DFT results

At the r²SCAN+rVV10 level, the (212) surface of NbZnAl2 [P4/mmm] shows a surface energy of 1.81 J m⁻².
According to DFT-r2SCAN, the (210) face of ZnAuCe [Pnma] (remark: on (210), with the saddle 0.42 eV below the gas) has a r²SCAN barrier height Eb for dissociative chemisorption of gaseous H₂O of 0.00 eV.
According to r²SCAN+rVV10, BiOsSb14Te24 [Cm] has an atomic volume of 32.2 Å³ per atom.
According to DFT-r2SCAN, Li₄C₃ [C2/m] (element: C) has an average C 1s screening shift of -0.01 eV.